Simulation summary

HSE06-D3(BJ)//r2SCAN+rVV10 with a ωB97M-V cluster correction predicts that the etch step (*O)3Si(NH2) + HCl(g) → (*O)3SiCl + NH3(g) (HCl replacing NH2) on hydroxylated α-cristobalite SiO₂(101) (4.9 OH/nm², single silanols) (1.63 nm² slab model) (remark: not checked against measurements; a lower adsorbed state, with the proton already passed, may exist) has an adsorption energy of the pre-reaction complex (negative if exothermic) of -0.49 eV.